We ran r2SCAN with half a core hole on an O atom (neighbours Ga at 1.84 Å (which has 4 O), In at 2.10 Å (6 O), In at 2.17 Å (6 O); 2.51 Å from the defect) at an O vacancy (charge 0; the missing O was bonded to 1 In and 2 Ga; nearest metals Ga at 1.5 Å, In at 1.9 Å, Ga at 2.4 Å, Ga at 2.7 Å and Ga at 3.5 Å) in amorphous oxide of In and Ga in the atomic ratio 3:1 (spectrum broadened by 1 eV, photon energies calibrated using the experimental ZnO peak) (remark: not checked against measurements; a learned potential made the glass) and found that its O K-edge absorption cross section at the 1st of 2 peaks is 0.83 Mb and its O K-edge XANES peak height (absolute cross section, 2nd of 2 peaks) is 0.97 Mb.

We ran r2SCAN on an O atom (neighbours Ga at 1.85 Å (which has 4 O), Ga at 1.85 Å (4 O), Zn at 2.01 Å (3 O); 2.92 Å from the defect) at interstitial H (charge -1; as H on metal; nearest metals Zn at 1.7 Å, In at 2.2 Å, In at 2.2 Å, Ga at 2.9 Å and In at 3.3 Å) in low-density non-crystalline InGaZnO4 (mass density 4.75 g/cm³) (remark: such values missed their lab check; a learned potential made the glass; usually not the lowest form at this charge; includes a lasting rearrangement of the glass; the sign means little, as η is near 1) and found that its NQCC C_Q for ¹⁷O is 4.36 MHz and its EFG asymmetry parameter η is 0.95.

We ran RPBE//rev-vdW-DF2 on CH3CCHC* on Co/Si-terminated CoSi2(110) (remark: the same calculation in rev-vdW-DF2 missed its lab check) and found that its E_f (vs. CH4(g), H2(g)) is 5.49 eV.

We ran transition-state theory on optB88-vdW//r2SCAN+rVV10 on the reaction C4H12NOSi* + H* → C4H13NOSi at a full inhibitor layer of bis(dimethylamino)dimethylsilane (bound by SiMe2(NMe2)2 + H* → SiC4H12N* + C2H7N; 1.4 per nm²) on native copper oxide modeled as Cu2O(100) with 5.6 bridging OH nm⁻² (1.43 nm² supercell) (remark: r2SCAN+rVV10 missed its lab check on layers' densities and losses; a higher saddle may lie on the way; the saddle may be that of another motion) and found that its Arrhenius E_a of the forward reaction at 250 °C is 2.08 eV, its log10 of the forward rate constant in s⁻¹ at 250 °C is -7.6 and its log10(k_rev/s⁻¹) at 250 °C is 11.3.

We ran PBEsol + Boltzmann transport on P-3m1 Pt2Al3(01-12) roughened by 0.5 monolayer of its own atoms on random lattice sites (arithmetic mean, n = 2 samples, simulation cell 151 Å² in area) (remark: the same calculation in r2SCAN missed its lab check on pure metals) and found that its degree of diffuse electron scattering, 1 - p (0 when purely specular) is 0.832, its one surface's contribution to (ρ − ρ_0)d in a thick film, averaged over all current directions is 23.78 μΩ cm nm, its Δρ·d per surface, thick-film limit, I ∥ [2-1-10] is 17.97 μΩ cm nm and its Δρ·d per surface, thick-film limit, I ∥ [01-1-1] is 29.64 μΩ cm nm.

When the oxidative insertion of Ru(dmbd)(CO)2 into CH3CH2I affording Ru(C2H5)(dmbd)I(CO)2 in the gas phase (dmbd: 2,3-dimethylbutadiene) is calculated with PBE0-D3(BJ)//ωB97X-D3(BJ) (remark: the same calculation in ωB97M-V missed its lab check on activation energies; backside and radical paths weren't searched), the 298 K activation enthalpy for the singlet channel measured from the separated-reactant asymptote is 46.2 kJ mol⁻¹.

When the reaction O-H* + Ru(tmm)(CO)3 → O-Ru(CO)3(tmm·H)* (Ru(tmm)(CO)3 = tricarbonyl(trimethylenemethane)ruthenium) at a full inhibitor layer of 3-hexyne (bound by hexyne + H* → C6H11*; 2.7 per nm²), less one molecule per cell, on amorphous MoO3 with 4.1 OH/nm² (model of the native oxide on Mo) (supercell area 1.46 nm², p_gas = 10 Pa) is calculated with transition-state theory on r2SCAN+rVV10 (remark: not checked against measurements; a surface atom is drawn up, over an unknown barrier; an unconfirmed saddle; one patch of a glass that a learned potential made; with estimated vibrations), the E_a(from adsorbed state, 250 °C) in the Arrhenius rate law is 1.65 eV, the lg(A/s⁻¹) for the forward reaction of the adsorbed reactant, T = 250 °C is 12.7, the log10 of the rate constant from the adsorbed state in s⁻¹ at 250 °C is -3.2, the log10(k_rev/s⁻¹) at 250 °C is 1.2 and the log10(r_fwd / s⁻¹) per site at 250 °C, reverse reaction neglected is -10.1.

We ran ωB97X-D3(BJ) on gaseous Ta(OMe)4⁺ (singlet, cation of: tetramethoxotantalum) and found that its Ta–O distance (center to ligand) is 1.831 Å, its θ_min(O–Ta–O) is 109 ° and its largest ∠O–Ta–O is 110 °.

When a single Pd dopant replacing a host atom 2.1 Å under the Mo(110) surface is calculated with r2SCAN+rVV10 on rescaled rev-vdW-DF2 geometries (remark: the same calculation in rev-vdW-DF2 missed its lab check on pure metals), the substitutional energy of Pd at the Mo site (μ_Pd and μ_Mo from the pure solids) is 0.95 eV and the E_seg (vs. equivalent site 4.4 Å deep, negative when this site is preferred) is 0.01 eV.

We ran r2SCAN on r2SCAN+rVV10 geometries on the adsorbed product of the step O-AlMe2* + H2O → O-AlMe(OH)* + CH4 (earlier: AlMe3 monomer binds at O-H and loses Me as CH4) on α-cristobalite SiO2(101) slab with single (Q3) silanols at a coverage of 4.9 nm⁻² (adsorbed at a surface density of 0.61 × 10¹⁴ per cm²) (remark: the product may have lower forms) and found that its adsorbate-induced vacuum level shift relative to the adsorbate-free surface is -0.15 eV.

When the gas-phase reaction Al(CH3)I2 → AlI2 + CH3 is calculated with a collision-limit estimate on PBE0-D3(BJ) with Lindemann falloff (remark: not checked against measurements), the log k upper limit (base 10, k in s⁻¹) at 300 °C and 100 Pa N2 is -11.6.

We ran one-shot HSE06 on r2SCAN+rVV10 orbitals and geometries on a vacuum-separated ZrO2 (010) slab containing 6 cation layers and constructed from the monoclinic structure (space group P21/c) (HCl uptake: 1 per 27 Å² per face) (remark: not checked against measurements) and found that its specific surface energy (mean of both faces, relative to the crystal and free HCl at 0 K) is 0.7 J m-2, its ΔE vs. bulk m-phase (P21/c) and free HCl at 0 K is 195.3 meV per cation and its reaction energy per HCl taken up by the bare film (negative if exothermic) is -0.994 eV.

When the Al-Si pair (Al on Cu's site and Si on Cu's site) in Cu (space group Fm-3m) (108-site cell, d_pair = 4.40 Å, site-to-site distance 4.37 Å, 2 host neighbors in common) is calculated with r2SCAN, the d_min(Si-Cu) is 2.50 Å and the off-center displacement of Si is 0.02 Å.

We ran scalar-relativistic MP2 on a single gas-phase pair of neutral B and Bi atoms (lowest-lying state found, classical elastic scattering, repulsive part of the interaction, vs. relative kinetic energy) (remark: not checked against measurements) and found that its transport cross section at 100 eV is 2.93 Å², its transport cross section at 300 eV is 1.68 Å² and its transport cross section at 1000 eV is 0.814 Å².

When WO2Cl2 + BH3 → WH(O)(BH2O)Cl2 (addition, gas phase) is calculated with ωB97M-V//ωB97X-D3(BJ) (remark: not checked against measurements), the enthalpy of reaction at 298 K is -99.4 kJ mol⁻¹, the molar Gibbs energy change on reaction at 100 °C and a pressure of 1 bar is -50.6 kJ mol⁻¹, the molar Gibbs energy change on reaction at 200 °C and a pressure of 1 bar is -37.0 kJ mol⁻¹, the molar Gibbs energy change on reaction at 300 °C and a pressure of 1 bar is -23.5 kJ mol⁻¹ and the molar Gibbs energy change on reaction at 400 °C and a pressure of 1 bar is -10.0 kJ mol⁻¹.

When the process CrOBr(g) + e⁻ → CrO(g) + Br⁺(g) + 2e⁻ is calculated with PBE0-D3(BJ)//ωB97X-D3(BJ) (remark: not checked against measurements), the thermodynamic threshold (T = 0 K) is 15.40 eV.